Relaxed structures from a DFT study of interstitial Ta in Al4Sb3As (P-43m)

They can include metastable forms and reference structures, such as a clean host or a free molecule. Learned potentials proposed many of the starting structures, and made any amorphous part.

A periodic cell (Al48As12Sb36Ta, charge -1), relaxed in r2SCAN+rVV10:
97
Lattice="6.0351 12.0703 6.0351 6.0351 6.0351 -12.0703 -6.0351 12.0703 -6.0351" pbc="T T T"
Al 1.436 16.654 -13.506
Sb 3.009 15.073 -12.069
As -0.016 18.074 -12.054
Sb 3.016 21.106 -12.038
Al 4.601 10.615 -10.632
Al 1.446 13.5 -10.625
Al -1.46 16.635 -10.605
Al 4.574 16.658 -10.629
Al 1.434 19.527 -10.629
Al 4.593 22.687 -10.634
Sb 6.009 9.039 -9.05
Sb 3.024 12.057 -9.065
Sb 0.002 15.066 -9.052
Sb 6.032 15.085 -9.069
Sb 6.031 21.116 -9.053
Sb 3.02 24.121 -9.05
Sb 3.001 18.086 -9.046
Sb -0.008 21.092 -9.045
Sb 6.032 27.144 -9.043
Al 4.599 7.46 -7.469
Al 1.465 10.6 -7.495
Al 7.495 10.602 -7.489
Al -1.434 13.495 -7.473
Al 4.604 13.498 -7.499
Al 1.443 16.632 -7.47
Al 7.486 16.642 -7.49
Al 4.582 19.537 -7.489
Al 1.443 22.671 -7.486
Al 7.479 22.678 -7.481
Al 4.584 25.569 -7.48
As 0.017 12.039 -6.052
As 6.055 12.04 -6.051
Sb -3.015 15.073 -6.062
Sb 3.019 9.031 -6.033
As -6.023 12.069 -6.023
Sb 3.027 15.055 -6.043
Sb 9.066 15.086 -6.034
As -0.014 18.076 -6.018
As 6.036 18.089 -6.038
Sb 3.01 21.099 -6.033
Sb 9.052 21.117 -6.035
As 6.032 24.122 -6.035
Sb 3.014 27.142 -6.033
Al 1.446 7.465 -4.589
Al -1.436 10.619 -4.6
Al 4.602 10.597 -4.594
Al -4.582 13.514 -4.581
Al 1.442 13.491 -4.602
Al 7.497 13.498 -4.598
Al -1.453 16.637 -4.579
Al 4.585 16.636 -4.592
Al 10.628 16.656 -4.576
Al 1.437 19.533 -4.574
Al 7.487 19.538 -4.59
Al 4.585 22.673 -4.593
Sb 3.006 6.021 -3.012
Sb 0 9.038 -3.027
Sb -3.02 12.027 -3.021
Sb 3.026 12.051 -3.036
Ta -3.017 15.073 -3.018
Sb 0.03 15.07 -3.022
Sb 6.038 15.065 -3.025
Sb 3.021 18.086 -3.016
Sb 9.05 18.094 -3.007
Sb 0.002 21.121 -3.005
Sb 6.037 21.107 -3.022
Sb 3.029 24.129 -3.021
Al -1.455 7.478 -1.455
Al 1.443 10.622 -1.462
Al -1.457 13.513 -1.458
Al 4.581 13.502 -1.454
Al 7.478 16.639 -1.45
Al 4.59 19.534 -1.452
Al 1.438 4.58 -1.435
Al 4.572 7.463 -1.433
Al 1.436 16.651 -1.443
Al -1.439 19.534 -1.439
Al 1.46 22.691 -1.442
As -0.01 6.031 -0.01
Sb 3.001 9.049 -0.003
As -0.013 12.071 -0.015
As 6.032 12.054 0
Sb 3.018 15.081 -0.005
As 0.01 18.102 0.009
As 6.036 18.087 -0.003
Sb 3.027 21.109 -0.003
Al 1.437 7.463 1.437
Al 1.441 13.515 1.44
Al 4.589 16.643 1.443
Al 4.581 10.607 1.45
Al 7.481 13.503 1.452
Al 1.454 19.548 1.454
Sb 3.018 6.052 3.017
Sb 3.018 12.069 3.017
Sb 6.035 15.082 3.016
Sb 3.017 18.088 3.017
Al 4.593 13.515 4.593

A periodic cell (Al48As12Sb36Ta, atomic moments summing to 0.6 μB), relaxed in r2SCAN+rVV10:
97
Lattice="6.0351 12.0703 6.0351 6.0351 6.0351 -12.0703 -6.0351 12.0703 -6.0351" pbc="T T T"
Al 1.392 19.49 -16.647
Ta 3.016 21.113 -15.075
Al 4.573 13.519 -13.527
Al 1.424 16.654 -13.507
Al 4.572 19.554 -13.517
Sb 3.015 9.05 -12.064
As 6.022 12.075 -12.076
Sb 3.003 15.083 -12.071
As -0.018 18.076 -12.053
Sb 3.012 21.11 -12.004
Al 4.587 10.635 -10.634
Al 1.439 13.508 -10.62
Al 7.456 13.516 -10.633
Al -1.463 16.633 -10.603
Al 4.577 16.663 -10.638
Al 1.422 19.517 -10.616
Al 4.604 22.705 -10.623
Sb 6.005 9.034 -9.069
Sb 3.017 12.066 -9.056
Sb 6.026 15.097 -9.063
Sb 3.015 18.094 -9.051
Sb -0.003 21.109 -9.05
Sb 6.034 21.121 -9.053
Sb 3.018 24.131 -9.053
Sb -3.01 12.072 -9.044
Sb -0.007 15.07 -9.039
Sb 6.029 27.146 -9.049
Al 4.595 7.448 -7.474
Al 1.463 10.598 -7.493
Al 7.495 10.604 -7.481
Al 4.593 13.512 -7.497
Al 1.458 16.634 -7.483
Al 7.483 16.656 -7.49
Al 4.584 19.55 -7.485
Al 10.612 19.56 -7.491
Al 1.446 22.683 -7.484
Al 7.479 22.685 -7.477
Al 4.584 25.575 -7.479
Al -1.44 13.5 -7.45
As 6.052 12.051 -6.06
Sb 9.057 15.081 -6.05
As 0.014 18.107 -6.052
Sb -3.007 9.042 -6.035
Sb 3.025 9.028 -6.038
As 0.018 12.042 -6.042
Sb -3.014 15.077 -5.984
Sb 3.023 15.066 -6.032
As 6.034 18.097 -6.038
Sb 3.019 21.12 -6.032
As 6.033 24.131 -6.033
Sb 3.014 27.144 -6.033
Al 1.451 7.459 -4.587
Al -1.424 10.611 -4.599
Al 4.602 10.603 -4.603
Al 1.452 13.483 -4.597
Al 7.496 13.505 -4.601
Al 4.588 16.647 -4.589
Al 10.618 16.645 -4.586
Al -1.392 16.706 -4.576
Al 1.452 19.55 -4.58
Al 7.483 19.542 -4.587
Al 4.589 22.689 -4.581
Sb 0.01 3.015 -3.011
Sb 3.01 6.016 -3
Sb 0.005 9.035 -3.024
Sb -3.029 12.029 -3.035
Sb 3.033 12.051 -3.029
Sb 0.03 15.087 -3.037
Sb 6.039 15.07 -3.029
Sb 3.021 18.096 -3.017
Sb 9.048 18.091 -3.016
Sb 0 21.122 -3.018
Sb 6.036 21.11 -3.019
Al 1.449 10.617 -1.464
Al 4.588 13.51 -1.454
Al 7.481 16.639 -1.452
Al 1.462 22.679 -1.453
Al 1.441 4.58 -1.413
Al 4.573 7.483 -1.446
Al 1.44 16.668 -1.441
Al -1.43 19.54 -1.445
Al 4.593 19.538 -1.448
Sb 3.005 9.051 0.003
As -0.008 12.074 -0.026
As 6.034 12.062 0.001
Sb 3.019 15.086 -0.011
As 0.01 18.11 0.009
As 6.039 18.088 -0.003
Al 4.582 10.62 1.448
Al 1.439 13.524 1.433
Al 4.594 16.646 1.446
Al 7.482 13.508 1.452
Al 1.459 19.553 1.458
Sb 3.025 6.058 2.996
Sb 3.009 12.075 3.007
Sb 3.018 18.088 3.017
As 6.022 12.049 6.013

A periodic cell (Al48As12Sb36Ta, charge +2, atomic moments summing to 1.7 μB), relaxed in r2SCAN+rVV10:
97
Lattice="6.0351 12.0703 6.0351 6.0351 6.0351 -12.0703 -6.0351 12.0703 -6.0351" pbc="T T T"
Sb 0.002 15.092 -15.085
Al 1.415 16.656 -13.488
Sb 3.011 15.093 -12.071
As -0.019 18.088 -12.051
Sb 3.02 21.123 -12.064
Al 4.581 10.648 -10.657
Al 1.441 13.511 -10.628
Al -1.473 16.632 -10.613
Al 4.579 16.64 -10.608
Al 1.421 19.523 -10.62
Al 4.619 22.72 -10.615
Sb 6.028 9.051 -9.055
Sb 3.022 12.067 -9.058
Sb 3.028 18.116 -9.055
Sb 0.013 21.132 -9.057
Sb 6.032 21.123 -9.051
Sb 3.022 24.136 -9.054
Sb -0.004 15.082 -9.049
Sb 6.046 15.083 -9.044
Al 4.582 7.449 -7.46
Al 1.456 10.596 -7.508
Al -1.425 13.484 -7.489
Al 4.569 13.53 -7.492
Al 1.462 16.646 -7.502
Al 7.484 16.665 -7.48
Al 4.589 19.559 -7.472
Al 1.455 22.696 -7.475
Al 7.478 22.697 -7.478
Al 4.593 25.585 -7.481
Al 7.419 10.683 -7.421
As 0.019 12.053 -6.054
As 0.036 18.138 -6.069
Sb 3.021 9.046 -6.039
Sb -3.015 9.057 -6.032
As 6.002 12.102 -5.999
Sb -3.02 15.086 -6.042
Sb 3.015 15.097 -6.024
Sb 9.048 15.081 -6.046
As 6.035 18.103 -6.035
Sb 3.022 21.13 -6.031
Sb 9.047 21.121 -6.032
As 6.033 24.139 -6.035
Al -4.653 13.452 -4.653
Al -1.385 16.718 -4.653
Al 1.442 7.475 -4.594
Al -1.418 10.621 -4.619
Al 4.569 10.611 -4.574
Al 1.451 13.489 -4.616
Al 7.498 13.532 -4.568
Al 10.607 16.639 -4.577
Al 4.596 16.66 -4.581
Al 1.467 19.568 -4.573
Al 7.477 19.552 -4.587
Al 4.59 22.698 -4.584
Sb 3.012 6.031 -3.013
Sb -0.001 9.057 -3.022
Sb -3.018 12.063 -3.018
Sb 3.015 12.081 -3.009
Ta -3.018 15.086 -3.019
Sb 0.007 15.088 -3.017
Sb 6.04 15.095 -3.014
Sb 3.016 18.101 -3.015
Sb 9.052 18.107 -3.025
Sb -0.01 21.117 -3.023
Sb 6.023 21.112 -3.024
Sb 3.01 24.141 -3.019
Al 1.413 4.612 -1.454
Al -1.471 7.495 -1.469
Al 4.579 7.495 -1.468
Al 1.463 10.604 -1.457
Al 1.458 22.674 -1.462
Al -1.385 13.453 -1.386
Al 4.598 13.524 -1.446
Al 1.455 16.685 -1.417
Al 7.486 16.663 -1.444
Al 4.588 19.549 -1.442
Al -1.419 19.554 -1.419
As -0.017 6.052 -0.017
Sb 3.026 9.047 0.01
As 0.036 12.036 0.036
As 6.036 12.068 -0.001
Sb 3.019 15.087 -0.004
Sb 9.046 15.078 -0.011
As 0.016 18.119 0.016
As 6.035 18.103 -0.002
Al 1.42 7.483 1.42
Al 4.59 10.63 1.448
Al 7.482 13.517 1.443
Al 4.591 16.662 1.442
Al 1.465 13.535 1.465
Al 1.467 19.566 1.467
Sb 3.019 6.038 3.018
Sb 3.018 12.067 3.017
Sb 6.037 15.086 3.012
Sb 3.016 18.092 3.016
Al 4.571 13.536 4.572
As 5.998 12.034 5.999

A periodic cell (Al24As6Sb18Ta, charge +1, atomic moments summing to 1.2 μB), relaxed in r2SCAN+rVV10:
49
Lattice="-6.0351 -6.0351 6.0351 -6.0351 6.0351 6.0351 -6.0351 0 -12.0703" pbc="T T T"
Al -7.495 -1.378 -10.606
Sb -9.051 0.046 -9.034
Al -10.613 -1.378 -7.469
Al -7.487 1.495 -7.476
Sb -9.071 -2.988 -6.035
As -6.05 0.028 -6.046
Sb -9.072 3.043 -6.033
Al -10.646 -4.546 -4.597
Al -7.527 -1.379 -4.602
Al -10.655 1.492 -4.591
Al -4.615 1.463 -4.602
Sb -2.984 0.062 -3.072
Sb -12.072 -2.988 -3.009
Sb -6.085 -2.971 -3.041
Sb -15.071 -0.008 -2.992
Sb -9.089 0.043 -3.034
Sb -12.104 3.05 -3.025
Sb -6.055 3.017 -3.014
Al -4.516 -1.378 -1.555
Al -10.645 -1.381 -1.462
Al -7.507 1.426 -1.45
Al -13.53 1.49 -1.438
Al -10.65 4.594 -1.44
Sb -9.094 -2.969 -0.008
Ta -6.049 -3.006 -0.003
As -6.051 -0.07 0
As -12.101 0.029 0.005
Sb -9.076 3.016 -0.002
Al -13.527 -1.439 1.446
Al -10.662 1.469 1.445
Al -7.503 4.569 1.446
Al -4.598 1.427 1.452
Al -7.59 -1.384 1.553
Sb -6.02 -2.973 3.043
Sb -15.139 -0.009 2.988
Sb -6.049 3.019 3.016
Sb -9.123 0.065 3.07
Al -7.48 -4.57 4.588
Al -10.635 -1.465 4.59
Al -13.581 1.378 4.551
Al -7.49 1.465 4.602
Al -4.61 4.598 4.588
As -6.041 -6.006 6.029
Sb -9.064 -3.02 6.038
As -12.088 -0.025 6.034
As -6.057 0.028 6.046
Sb -9.048 3.071 6.041
Al -7.488 -1.443 7.475
Al -10.596 1.381 7.522

A periodic cell (Al24As6Sb18Ta, charge -1), relaxed in r2SCAN+rVV10:
49
Lattice="-6.0351 -6.0351 6.0351 -6.0351 6.0351 6.0351 -6.0351 0 -12.0703" pbc="T T T"
Sb -9.034 0.002 -9.037
Al -10.613 -1.443 -7.48
Al -7.468 1.451 -7.457
As -12.039 -6.026 -6.003
Sb -9.052 -3.032 -6.032
As -6.022 -0.001 -6.033
Sb -9.042 3.021 -6.029
Al -7.504 -1.478 -4.6
Al -13.495 -1.436 -4.579
Al -10.608 1.448 -4.591
Al -4.524 1.464 -4.603
Al -13.487 4.598 -4.562
Al -10.599 -4.587 -4.54
Sb -12.064 -3.01 -2.999
Sb -15.068 0.01 -3.008
Sb -9.095 -0.011 -3.011
Ta -6.013 0.001 -3.009
Sb -2.94 -0.003 -3.004
Sb -12.044 3.021 -3.009
Al -10.615 -1.453 -1.418
Al -4.533 -1.477 -1.405
Al -16.639 -1.435 -1.433
Al -13.49 1.453 -1.44
Al -7.508 1.464 -1.412
Al -10.603 4.592 -1.423
Sb -9.026 -3.018 0.006
As -12.071 -0.009 0.005
As -6.011 -0.004 0.024
Sb -9.047 3.012 0.022
Al -4.564 1.445 1.45
Al -7.456 4.578 1.447
Al -13.507 -1.457 1.455
Al -7.464 -1.443 1.453
Al -10.624 1.433 1.453
Sb -12.051 -2.986 3.029
Sb -6.024 -3.016 3.032
Sb -15.06 -0.006 3.044
Sb -9.04 -0.004 3.022
Sb -12.056 2.969 3.034
Sb -6.002 3.024 3.025
Al -7.461 -4.587 4.618
Al -10.595 -1.459 4.606
Al -13.484 1.434 4.618
Al -7.468 1.454 4.57
As -6.028 0.009 6.026
Sb -9.028 -3.015 6.057
As -12.037 -0.015 6.057
Sb -9.016 3.009 6.06
Al -10.615 1.451 7.498

A periodic cell (Al24As6Sb18Ta, charge -1), relaxed in r2SCAN+rVV10 with forces of up to 0.10 eV/Å left:
49
Lattice="-6.0351 -6.0351 6.0351 -6.0351 6.0351 6.0351 -6.0351 0 -12.0703" pbc="T T T"
Sb -9.045 0.102 -9.022
Al -7.462 1.555 -7.479
As -6.011 0.064 -6.114
As -11.934 -5.938 -5.98
Sb -9.058 -2.881 -6.033
As -12.113 0.057 -5.956
Sb -9.064 3.103 -6.035
Al -7.45 -1.3 -4.602
Al -10.662 1.551 -4.59
Al -10.51 -4.472 -4.488
Al -13.551 -1.381 -4.535
Sb -6.027 2.946 -3.198
Sb -2.882 0.092 -3.125
Sb -12.124 3.134 -3.068
Sb -12.036 -2.901 -2.968
Sb -9.078 0.1 -3.046
Sb -6.139 -2.887 -2.944
Al -4.527 -1.171 -1.531
Al -13.648 1.562 -1.546
Al -7.518 1.556 -1.482
Al -10.608 4.656 -1.499
Al -10.622 -1.286 -1.394
Sb -8.985 -2.871 -0.059
As -12.227 0.09 -0.057
Ta -6.042 -2.779 -0.002
As -6.046 0.208 -0.001
Sb -9.254 2.928 0.001
Al -10.525 -4.562 1.284
Al -1.462 -1.279 1.394
Al -13.558 -1.362 1.47
Al -7.552 -1.169 1.541
Al -10.855 1.47 1.506
Al -4.577 1.552 1.488
Al -7.636 4.23 1.576
Sb -5.958 -2.89 2.952
Sb -9.207 0.102 3.127
Sb -14.932 0.154 3.183
Sb -6.065 2.942 3.208
Al -7.285 -4.564 4.536
Al -10.496 -1.788 4.465
Al -4.632 -1.308 4.601
Al -7.601 1.475 4.765
Al -13.096 1.135 5.023
Sb -8.886 -3.103 6.04
As -12.087 -0.872 6.042
Sb -9.14 3.164 6.111
Al -11.073 1.135 7.058
Sb -9.23 0.153 8.889
Al -10.605 -1.359 10.602

A periodic cell (Al24As6Sb18Ta, atomic moments summing to 0.6 μB), relaxed in r2SCAN+rVV10:
49
Lattice="-6.0351 -6.0351 6.0351 -6.0351 6.0351 6.0351 -6.0351 0 -12.0703" pbc="T T T"
Al -7.469 1.43 -7.491
Al -10.621 4.565 -7.48
Sb -9.026 -3.019 -6.037
As -6.026 0.004 -6.034
Sb -9.034 3.005 -6.044
Al -10.582 -4.658 -4.553
Al -7.491 -1.421 -4.594
Al -10.611 1.443 -4.585
Al -4.587 1.461 -4.599
Sb -12.049 -3.022 -2.998
Sb -6.053 -3.011 -3.03
Sb -9.049 0.01 -3.016
Sb -3.042 -0.037 -3.047
Sb -12.075 3.006 -3.013
Al -10.614 -1.424 -1.45
Al -7.478 1.462 -1.46
Al -4.604 -1.46 -1.443
Al -13.511 1.427 -1.441
Al -10.635 4.577 -1.442
Sb -9.05 -3.01 -0.004
As -12.059 0.003 0.008
As -6.045 0.004 -0.018
Sb -9.051 3.016 -0.005
Al -13.499 -1.46 1.433
Al -7.489 -1.422 1.442
Al -4.594 1.426 1.432
Al -10.626 1.462 1.449
Al -7.467 4.579 1.431
Sb -12.051 -3.011 3.018
Sb -6.056 -3.021 2.989
Sb -15.063 -0.036 3.035
Sb -9.056 0.011 3.007
Sb -2.998 0.005 2.989
Sb -6.029 3.008 3.003
Al -7.524 -4.66 4.545
Al -4.554 -1.389 4.546
Al -10.611 -1.424 4.585
Al -7.489 1.443 4.574
Al -13.516 1.461 4.588
Sb -9.078 -3.023 6.028
Ta -6.03 -3.019 6.027
As -12.077 0.005 6.022
As -6.032 0.014 6.029
Sb -9.068 3.005 6.032
As -6.036 6.007 6.031
Al -7.513 -1.395 7.515
Al -10.635 1.432 7.481
Al -7.484 4.565 7.473
Sb -9.073 0.004 9.072

A periodic cell (Al24As6Sb18Ta, charge +3, net moment 2 μB), relaxed in HSE06:
49
Lattice="-6.0351 -6.0351 6.0351 -6.0351 6.0351 6.0351 -6.0351 0 -12.0703" pbc="T T T"
Al -7.518 1.44 -7.487
As -6.002 0.039 -6.09
Sb -9.098 -3.008 -6.023
Sb -9.064 3.027 -6.041
Al -10.716 -4.699 -4.654
Al -7.45 -1.33 -4.664
Al -4.598 1.45 -4.585
Al -10.673 1.461 -4.632
Sb -12.059 -3.001 -3.024
Ta -9.052 -3.015 -3.035
Sb -6.069 -3.003 -3.028
Sb -9.064 0.035 -3.026
Sb -3.03 0.011 -3.045
Sb -12.097 3.028 -3.036
Al -13.53 1.446 -1.471
Al -10.651 4.554 -1.455
Al -4.604 -1.381 -1.442
Al -10.684 -1.333 -1.399
Al -7.455 1.462 -1.42
Sb -9.034 -3.006 -0.038
As -12.124 0.04 0.035
As -6.023 0.04 0.008
Sb -9.065 3.028 -0.011
Al -13.511 -1.481 1.433
Al -1.497 -1.463 1.427
Al -7.45 -1.39 1.44
Al -10.608 1.439 1.435
Al -4.578 1.479 1.468
Al -7.5 4.577 1.456
Sb -12.068 -3.008 3.016
Sb -6.047 -3.009 3.006
Sb -15.096 -0.011 3.007
Sb -9.069 -0.004 3.004
Sb -3.019 -0.002 3.01
Sb -6.047 3.025 3.009
Al -7.521 -4.552 4.562
Al -10.593 -1.465 4.585
Al -4.643 -1.387 4.568
Al -13.449 1.327 4.642
Al -7.514 1.477 4.55
Al -4.591 4.577 4.559
As -6.068 0.039 6.008
Sb -9.094 3.028 5.988
As -6.102 5.999 5.971
Sb -9.035 -3.008 6.061
As -12.02 -0.038 6.081
Al -7.486 -1.386 7.455
Al -10.604 1.485 7.491
Sb -9.06 0.008 9.057

A periodic cell (Al24As6Sb18Ta, charge +2, net moment 3 μB), relaxed in HSE06:
49
Lattice="-6.0351 -6.0351 6.0351 -6.0351 6.0351 6.0351 -6.0351 0 -12.0703" pbc="T T T"
Al -7.515 1.451 -7.48
As -6.02 0.035 -6.075
Sb -9.089 -3.009 -6.049
Sb -9.067 3.027 -6.032
Al -10.712 -4.646 -4.662
Al -7.442 -1.387 -4.661
Al -10.663 1.453 -4.62
Al -4.606 1.455 -4.586
Sb -12.086 -3.005 -3.029
Ta -9.061 -3.012 -3.031
Sb -6.04 -3.003 -3.027
Sb -9.063 0.012 -3.028
Sb -3.038 0.007 -3.041
Sb -12.084 3.029 -3.032
Al -13.522 1.455 -1.47
Al -10.644 4.578 -1.456
Al -10.683 -1.388 -1.395
Al -4.6 -1.402 -1.435
Al -7.465 1.453 -1.435
Sb -9.038 -3.008 -0.008
As -12.108 0.034 0.019
As -6.027 0.033 0.006
Sb -9.061 3.028 -0.022
Al -13.518 -1.457 1.436
Al -1.486 -1.457 1.44
Al -7.455 -1.404 1.443
Al -10.612 1.451 1.426
Al -7.502 4.581 1.449
Al -4.58 1.477 1.459
Sb -12.078 -3.007 3.012
Sb -6.046 -3.009 3.007
Sb -15.099 0.011 3.007
Sb -9.067 0.005 3
Sb -3.024 0.005 3.016
Sb -6.046 3.028 3.007
Al -7.516 -4.563 4.56
Al -10.604 -1.458 4.575
Al -4.637 -1.404 4.572
Al -13.451 1.39 4.642
Al -7.511 1.478 4.557
Al -4.589 4.581 4.565
Sb -9.045 -3.007 6.041
As -6.066 0.033 6.01
Sb -9.082 3.028 6.01
As -6.091 6.006 5.985
As -12.037 -0.029 6.064
Al -7.49 -1.403 7.451
Al -10.611 1.472 7.491
Sb -9.055 0.007 9.054

A periodic cell (Al24As6Sb18Ta, charge -3), relaxed in HSE06:
49
Lattice="-6.0351 -6.0351 6.0351 -6.0351 6.0351 6.0351 -6.0351 0 -12.0703" pbc="T T T"
Sb -9.052 0.01 -9.043
Al -7.462 1.451 -7.475
Sb -9.081 -3.014 -6.065
As -6.059 -0.008 -6.023
Sb -9.043 3.009 -6.035
As -12.051 5.989 -6.038
Al -10.644 -4.553 -4.604
Al -7.483 -1.487 -4.593
Al -10.628 1.451 -4.583
Al -4.597 1.463 -4.616
Sb -12.094 -3.02 -3.026
Ta -9.048 -2.999 -3.023
Sb -15.068 0.012 -3.015
Sb -9.053 0.016 -3.015
Sb -3.035 0.008 -3.014
Sb -12.079 3.02 -3.011
Al -16.636 -1.46 -1.461
Al -10.619 -1.501 -1.443
Al -4.593 -1.438 -1.438
Al -7.473 1.448 -1.448
Al -13.5 1.462 -1.411
Al -10.623 4.601 -1.447
Sb -9.015 -3.023 0.025
As -12.045 -0.013 -0.004
As -6.015 0.017 0.011
Sb -9.058 3.008 0.002
Al -10.642 1.448 1.443
Al -13.511 -1.439 1.454
Al -7.459 -1.432 1.457
Al -4.577 1.455 1.463
Al -7.5 4.573 1.467
Sb -12.053 -3.017 3.02
Sb -6.036 -3.033 3.023
Sb -15.085 0.013 3.015
Sb -9.051 0.008 3.012
Sb -12.042 3.023 3.019
Sb -6.035 3.02 3.025
Al -7.477 -4.633 4.592
Al -10.6 -1.457 4.597
Al -4.611 -1.427 4.581
Al -13.489 1.478 4.596
Al -7.496 1.456 4.582
Sb -9.032 -3.028 6.029
As -12.089 -0.045 6.041
As -6.053 0.018 6.031
Sb -9.078 3.007 6.049
Al -7.477 -1.438 7.478
Al -10.632 1.404 7.488
Al -7.501 4.574 7.482

A periodic cell (Al24As6Sb18Ta, charge +5), relaxed in HSE06 with forces of up to 0.12 eV/Å left:
49
Lattice="-6.0351 -6.0351 6.0351 -6.0351 6.0351 6.0351 -6.0351 0 -12.0703" pbc="T T T"
Al -7.52 1.409 -7.515
Sb -9.078 -3.021 -6.111
As -6.026 0.022 -6.067
Sb -9.089 2.99 -6.107
Al -10.616 1.412 -4.653
Al -10.77 -4.632 -4.642
Al -7.476 -1.361 -4.619
Al -4.574 1.412 -4.581
Sb -3.011 -0.04 -3.067
Sb -12.039 3.031 -3.115
Sb -12.129 -3.046 -3.048
Sb -9.059 0.021 -3.042
Al -13.519 1.43 -1.671
Al -10.491 -1.62 -1.6
Al -7.438 1.411 -1.487
Al -4.447 -1.315 -1.302
Al -10.76 4.437 -1.335
Sb -8.975 3.028 -0.061
Sb -9.037 -3.049 0.024
As -12.097 0.016 -0.017
As -6.054 -0.008 0.006
Al -13.502 -1.657 1.408
Al -7.453 -1.471 1.448
Al -10.423 1.414 1.408
Al -4.587 1.439 1.448
Ta -13.557 1.458 1.463
Al -7.444 4.564 1.453
Sb -6.059 -3.085 3.009
Sb -12.017 -3.045 3.024
Sb -15.104 -0.065 3.013
Sb -9.028 -0.061 3.029
Sb -3.012 -0.037 2.996
Sb -12.008 3.019 3.005
Sb -6.027 2.992 2.997
Al -4.773 -1.321 4.431
Al -7.477 1.454 4.542
Al -4.614 4.565 4.546
Al -7.529 -4.604 4.576
Al -10.597 -1.477 4.592
Al -13.475 1.411 4.69
Sb -9.069 -3.057 6.022
As -12.029 -0.043 6.033
As -6.077 -0.004 6.037
Sb -9.058 2.959 6.015
As -6.069 5.987 5.974
Al -7.518 -1.479 7.429
Al -7.521 4.573 7.434
Al -10.623 1.445 7.471
Sb -9.092 -0.059 9.004

A periodic cell (Al24As6Sb18Ta, charge -2, net moment 1 μB), relaxed in HSE06:
49
Lattice="-6.0351 -6.0351 6.0351 -6.0351 6.0351 6.0351 -6.0351 0 -12.0703" pbc="T T T"
Al -7.491 -1.452 -10.61
Sb -9.056 0.009 -9.044
Al -7.477 1.443 -7.465
Sb -9.067 -3.022 -6.074
As -6.059 -0.018 -6.019
Sb -9.053 3.012 -6.034
As -12.059 6.017 -6.03
Al -10.631 -4.564 -4.593
Al -7.481 -1.493 -4.593
Al -13.512 -1.441 -4.589
Al -10.626 1.445 -4.584
Al -4.602 1.448 -4.599
Sb -12.104 -3.027 -3.016
Ta -9.047 -3.011 -3.021
Sb -15.078 0.008 -3.02
Sb -9.052 0.01 -3.014
Sb -3.026 0.008 -3.012
Sb -12.074 3.015 -3.014
Al -16.642 -1.45 -1.454
Al -10.621 -1.497 -1.439
Al -4.589 -1.438 -1.437
Al -13.5 1.447 -1.432
Al -7.473 1.445 -1.448
Al -10.627 4.589 -1.442
Sb -9.031 -3.028 0.037
As -12.05 -0.02 -0.007
As -6.021 0.015 0.011
Sb -9.051 3.01 -0.001
Al -10.626 1.44 1.435
Al -13.512 -1.45 1.451
Al -7.466 -1.436 1.451
Al -4.574 1.463 1.458
Al -7.498 4.584 1.457
Sb -12.056 -3.019 3.021
Sb -6.035 -3.019 3.02
Sb -15.088 -0.015 3.019
Sb -9.047 0.007 3.015
Sb -12.028 3.017 3.014
Sb -6.034 3.026 3.021
Al -7.479 -4.603 4.585
Al -10.609 -1.449 4.585
Al -4.604 -1.433 4.587
Al -13.502 1.472 4.589
Al -7.494 1.463 4.583
Sb -9.039 -3.016 6.026
As -12.082 -0.017 6.033
As -6.047 0.015 6.031
Sb -9.064 3.019 6.051
Al -10.625 1.433 7.49

A periodic cell (Al24As6Sb18Ta, charge +4, net moment 1 μB), relaxed in HSE06:
49
Lattice="-6.0351 -6.0351 6.0351 -6.0351 6.0351 6.0351 -6.0351 0 -12.0703" pbc="T T T"
Sb -9.05 0.002 -9.051
Al -7.519 1.448 -7.472
As -6.001 0.043 -6.088
Sb -9.106 -3.021 -6.016
Sb -9.064 3.035 -6.028
Al -10.751 -4.702 -4.704
Al -7.456 -1.328 -4.666
Al -10.679 1.462 -4.642
Al -4.611 1.452 -4.578
Sb -12.038 -3.011 -3.031
Ta -9.052 -3.017 -3.037
Sb -6.087 -3.015 -3.02
Sb -15.08 -0.005 -3.013
Sb -9.065 0.033 -3.026
Sb -3.046 -0.002 -3.046
Sb -12.086 3.036 -3.041
Al -13.516 1.448 -1.481
Al -10.647 4.57 -1.46
Al -4.612 -1.386 -1.425
Al -10.672 -1.328 -1.39
Al -7.448 1.463 -1.414
Sb -9.025 -3.014 -0.042
As -12.127 0.044 0.034
As -6.024 0.043 0.011
Sb -9.063 3.035 -0.025
Al -13.516 -1.465 1.441
Al -1.506 -1.468 1.437
Al -7.442 -1.387 1.442
Al -10.605 1.445 1.419
Al -4.577 1.478 1.471
Al -7.509 4.569 1.46
Sb -12.079 -3 3.019
Sb -6.048 -3.012 3.006
Sb -15.098 0.042 3.006
Sb -9.075 -0.002 2.995
Sb -6.047 3.025 3.007
Al -7.517 1.477 4.546
Al -7.531 -4.551 4.556
Al -10.586 -1.471 4.579
Al -4.65 -1.386 4.569
Al -4.584 4.569 4.555
Al -13.415 1.331 4.688
As -6.127 5.972 5.948
As -6.066 0.043 6.002
Sb -9.091 3.025 5.987
Sb -9.035 -3.011 6.065
As -12 -0.064 6.102
Al -7.475 -1.389 7.441
Al -10.597 1.483 7.496
